DFT results

According to r²SCAN+rVV10, NaTlThCl6 [P-31c] has a number of 6s electrons per thallium atom in filled states of 2.0, a thallium 6s band centre (filled states only, valence band top at zero) of -2.70 eV, a number of 6p electrons per thallium atom in filled states of 0.7, a number of 6d electrons per thorium atom in filled states of 2.0, a number of 5f electrons per thorium atom in filled states of 0.6 and a thorium 5f band centre (filled states only, valence band top at zero) of -1.58 eV. At the r2SCAN level, Y8CuAl2 [C2/m] shows a saturation magnetic polarisation Js of 0.053 T and a spin polarisation P(EF) of 4 %. At the r²SCAN+SOC level, C8H7F3O6PbS [P-1] shows a r2SCAN+SOC band gap of 2.64 eV. According to r2SCAN, MgNiP [P4/nmm] has a number of 3d electrons per nickel atom in filled states of 9.0, a Ni 3d-band center vs. EF (occupied states) of -2.27 eV, a number of 3p electrons per phosphorus atom in filled states of 4.4 and a P 3p-band center vs. EF (occupied states) of -4.52 eV. According to r2SCAN, ZrAgAu [P-6m2] has an interband contribution to ε2 at 0.5 eV of 27, an interband contribution to ε2 at 0.75 eV of 22, an interband contribution to ε2 at 1 eV of 31, an interband contribution to ε2 at 1.25 eV of 26, an interband contribution to ε2 at 1.5 eV of 34 and an interband contribution to ε2 at 2 eV of 30. At the r2SCAN level, TiGaGe [Cmcm] shows an interband contribution to ε2 at 3 eV of 21 and an interband contribution to ε2 at 5 eV of 16. At the r2SCAN level, Rh2Zn5 [Pbam] shows a density of states at the Fermi energy of 0.33 per eV per atom. At the r2SCAN level, Pd3CuAg2 [Cmmm] shows an ε′(633 nm) of -8.3 and an imaginary dielectric function ε2(633 nm) of 15. At the r2SCAN level, Nb3Mo2 [I4/mmm] shows an ε′(633 nm) of -3.3 and an imaginary dielectric function ε2(633 nm) of 28. At the r2SCAN level, Ni5GeB2 [I4/mcm] shows an interband contribution to ε2 at 0.5 eV of 63, an interband contribution to ε2 at 0.75 eV of 49, an interband contribution to ε2 at 1 eV of 40, an interband contribution to ε2 at 1.25 eV of 29, an interband contribution to ε2 at 1.5 eV of 24 and an interband contribution to ε2 at 2 eV of 17. At the r2SCAN level, CuAu3Zn2 [Cmmm] shows a Cu-site Vzz of 0.37 ×10²¹ V/m², an asymmetry parameter η of the Cu EFG tensor of 0.23, a Cu NQCC (absolute value) of 1.97 MHz and a highest nuclear quadrupole resonance frequency of copper of 0.991 MHz. According to r²SCAN+U, CaV3O5 [P2_1/m] has a hole effective mass mh* at 26° from [001] of 1.4 m_e and a m*h,b of 6.8 m_e.